Computed values

With r2SCAN on HSE06 geometries, we obtain for substitutional N on the O site paired with substitutional S on the O site in baddeleyite-type HfO$_2$ (charge 0, spin 1/2, on the O site with 4 Hf at a mean 2.20 Å and the O site with 3 Hf at a mean 2.08 Å, about C1 symmetry, nucleus: Hf with 6 O at 2.04 to 2.27 Å and 1 S at 2.43 Å, 4.15 Å from the atom with the most spin) (remark: this charge is never the stable one; the isotropic part lacks core polarization) an A$_{iso}$(¹⁷⁷Hf) of 13.6 MHz and a dipolar ¹⁷⁷Hf hyperfine coupling constant T (A∥ = a$_{iso}$ + 2T) of 1.62 MHz.